Computed values

Randomly distributed substitutional S on N sites in Ta2N (P-3m1, No. 164) (12.1 defects per 100 lattice sites, i.e. 36% of the N sublattice) was studied in GGA-PBEsol, where its typical distance from S to the nearest S equals 3.06 Å, its typical distance from S to the nearest N equals 3.19 Å, its typical distance from S to the nearest Ta equals 2.37 Å, its typical distance from N to the nearest N equals 3.10 Å, its typical distance from N to the nearest Ta equals 2.16 Å and its typical distance from Ta to the nearest Ta equals 2.86 Å.